gas-phase dissociative ionization e⁻ + GeH2(NMe3) → GeH(NMe3)⁺ + H + 2 e⁻ by CCSD(T)//ωB97X-D3(BJ) (remark: not checked against measurements) -> thermodynamic energy threshold E_thr at 0 K 9.01 eV
gas-phase ion-pair formation e⁻ + OsMe → Os⁺ + CH3⁻ + e⁻ by ωB97M-V//ωB97X-D3(BJ) (remark: not checked against measurements) -> thermodynamic energy threshold E_thr at 0 K 10.91 eV
gas-phase reaction e + Ga(SH) → SH⁺ + Ga + 2e by B2GP-PLYP-D3(BJ)//ωB97X-D3(BJ) (remark: not checked against measurements) -> thermodynamic energy threshold E_thr at 0 K 13.85 eV
the gas-phase ion-pair formation e⁻ + HfCl3(NSi2H6) → HfCl2(NSi2H6)⁺ (rearranged) + Cl⁻ + e⁻ by r²SCAN-D4//ωB97X-D3(BJ) (remark: not checked against measurements) -> thermodynamic energy threshold E_thr at 0 K 8.01 eV
gas-phase dissociative ionization e⁻ + Ir(hfac)(CO)2 → Ir(hfac)(CO)⁺ + CO + 2 e⁻, hfac: hexafluoroacetylacetonato by PBE0-D3(BJ)//ωB97X-D3(BJ) (remark: not checked against measurements) -> thermodynamic energy threshold E_thr at 0 K 11.44 eV
gas-phase dissociative ionization e⁻ + GaCl2(SMe) → GaCl(SMe)⁺ + Cl + 2 e⁻ by r²SCAN-D4//ωB97X-D3(BJ) (remark: not checked against measurements) -> thermodynamic energy threshold E_thr at 0 K 11.66 eV
gas-phase dissociative ionization e⁻ + GeH2(py) → GeH2 + pyridine⁺ + 2 e⁻, py: pyridine by ωB97M-V//ωB97X-D3(BJ) (remark: not checked against measurements) -> thermodynamic energy threshold E_thr at 0 K 10.14 eV
the gas-phase ion-pair formation e⁻ + CH2SH → HSCH⁺ + H⁻ + e⁻, parent molecule: sulfanylmethyl radical by CCSD(T)//ωB97X-D3(BJ) (remark: not checked against measurements) -> thermodynamic energy threshold E_thr at 0 K 11.65 eV
BCl⁻ formation by electron attachment to gas-phase BClBr with loss of a neutral bromine atom by r²SCAN-D4//ωB97X-D3(BJ) (remark: not checked against measurements) -> thermodynamic energy threshold E_thr at 0 K 2.96 eV
electron-impact fragmentation of SiH2Cl gas into the cation SiH2⁺ and the atomic anion Cl⁻ by CCSD(T)//ωB97X-D3(BJ) (remark: not checked against measurements) -> thermodynamic energy threshold E_thr at 0 K 9.21 eV
MnCl2⁻ formation by electron attachment to gas-phase MnCl3 with loss of a neutral chlorine atom by CCSD(T)//ωB97X-D3(BJ) (remark: not checked against measurements) -> thermodynamic energy threshold E_thr at 0 K 0.15 eV
the gas-phase ion-pair formation e⁻ + SiFBrI → SiBrI⁺ + F⁻ + e⁻ by r²SCAN-D4//ωB97X-D3(BJ) (remark: not checked against measurements) -> thermodynamic energy threshold E_thr at 0 K 10.32 eV
gas-phase ion-pair formation e⁻ + BMeI → BI⁻ + CH3⁺ + e⁻ by CCSD(T)//ωB97X-D3(BJ) (remark: not checked against measurements) -> thermodynamic energy threshold E_thr at 0 K 12.09 eV
gas-phase dissociative ionization e⁻ + FeCpEt(CO) → FeEt(CO) + Cp⁺ + 2 e⁻ by r²SCAN-D4//ωB97X-D3(BJ) (remark: not checked against measurements; a ground state's spin is unsure) -> thermodynamic energy threshold E_thr at 0 K 11.76 eV
gas-phase dissociative electron attachment e⁻ + AsCl2(NHMe) → AsCl(NHMe) + Cl⁻ by r²SCAN-D4//ωB97X-D3(BJ) (remark: not checked against measurements) -> thermodynamic energy threshold E_thr at 0 K -0.24 eV
electron-impact fragmentation of IrHCl3 gas into the cation IrHCl2⁺ and the atomic anion Cl⁻ by B2GP-PLYP-D3(BJ)//ωB97X-D3(BJ) (remark: not checked against measurements) -> thermodynamic energy threshold E_thr at 0 K 8.55 eV
the gas-phase dissociative ionization e⁻ + Ru(EtCp)Me(CO) → RuMe(CO) + EtCp⁺ + 2 e⁻ by r²SCAN-D4//ωB97X-D3(BJ) (remark: not checked against measurements; a ground state's spin is unsure) -> thermodynamic energy threshold E_thr at 0 K 11.40 eV
F⁺ fragment ion production via e⁻ + CrF2 → CrF + F⁺ + 2e⁻ in the gas phase by B2GP-PLYP-D3(BJ)//ωB97X-D3(BJ) (remark: not checked against measurements) -> thermodynamic energy threshold E_thr at 0 K 22.56 eV
gas-phase dissociative ionization e⁻ + Si(O)MeCl → SiMeCl + O⁺ + 2 e⁻ by PBE0-D3(BJ)//ωB97X-D3(BJ) (remark: not checked against measurements) -> thermodynamic energy threshold E_thr at 0 K 19.85 eV
O⁺ fragment ion production via e⁻ + Rh(O)H2 → RhH2 + O⁺ + 2e⁻ in the gas phase by PBE0-D3(BJ)//ωB97X-D3(BJ) (remark: not checked against measurements) -> thermodynamic energy threshold E_thr at 0 K 17.15 eV
O⁺ fragment ion production via e⁻ + Al(O)H → AlH + O⁺ + 2e⁻ in the gas phase by PBE0-D3(BJ)//ωB97X-D3(BJ) (remark: not checked against measurements) -> thermodynamic energy threshold E_thr at 0 K 18.85 eV
gas-phase dissociative ionization e⁻ + ZnMe(SMe) → Zn(SMe)⁺ + CH3 + 2 e⁻ by B2GP-PLYP-D3(BJ)//ωB97X-D3(BJ) (remark: not checked against measurements) -> thermodynamic energy threshold E_thr at 0 K 10.78 eV
gas-phase dissociative ionization e⁻ + AlMe2(OMe) → AlMe2⁺ + OCH3 + 2 e⁻ by ωB97M-V//ωB97X-D3(BJ) (remark: not checked against measurements) -> thermodynamic energy threshold E_thr at 0 K 11.03 eV
the gas-phase dissociative electron attachment e⁻ + RuF4 → RuF3 + F⁻ by r²SCAN-D4//ωB97X-D3(BJ) (remark: not checked against measurements) -> thermodynamic energy threshold E_thr at 0 K 0.68 eV
gas-phase ion-pair formation e⁻ + Ta(NtBu)(NEt2)3 → Ta(NEt2)3⁺ + NtBu⁻ + e⁻ by r²SCAN-D4//ωB97X-D3(BJ) (remark: not checked against measurements) -> thermodynamic energy threshold E_thr at 0 K 10.32 eV
electron-impact fragmentation of ZrHCl2 gas into the cation ZrHCl⁺ and the atomic anion Cl⁻ by ωB97M-V//ωB97X-D3(BJ) (remark: not checked against measurements) -> thermodynamic energy threshold E_thr at 0 K 8.77 eV
gas-phase dissociative electron attachment e⁻ + MeNHNH2 → NHMe⁻ + NH2, parent molecule: methylhydrazine by B2GP-PLYP-D3(BJ)//ωB97X-D3(BJ) (remark: not checked against measurements) -> thermodynamic energy threshold E_thr at 0 K 2.22 eV
TaF3(NCO)⁻ formation by electron attachment to gas-phase TaF4(NCO) with loss of a neutral fluorine atom by r²SCAN-D4//ωB97X-D3(BJ) (remark: not checked against measurements) -> thermodynamic energy threshold E_thr at 0 K 4.36 eV
gas-phase ion-pair formation e⁻ + Mg(OH)(OEt) → Mg(OEt)⁺ + OH⁻ + e⁻ by B2GP-PLYP-D3(BJ)//ωB97X-D3(BJ) (remark: not checked against measurements) -> thermodynamic energy threshold E_thr at 0 K 10.17 eV
the gas-phase ion-pair formation e⁻ + SnH2(py) → SnH2⁻ + pyridine⁺ + e⁻, py: pyridine by B2GP-PLYP-D3(BJ)//ωB97X-D3(BJ) (remark: not checked against measurements) -> thermodynamic energy threshold E_thr at 0 K 9.00 eV
F-atom loss on electron ionization of gaseous TiF4(OH2) (products: TiF3(OH2)⁺ + F + 2 e⁻) by B2GP-PLYP-D3(BJ)//ωB97X-D3(BJ) (remark: not checked against measurements) -> thermodynamic energy threshold E_thr at 0 K 12.92 eV
Cl⁺ fragment ion production via e⁻ + SO2Cl2 → SO2Cl + Cl⁺ + 2e⁻ in the gas phase by CCSD(T)//ωB97X-D3(BJ) (remark: not checked against measurements) -> thermodynamic energy threshold E_thr at 0 K 15.44 eV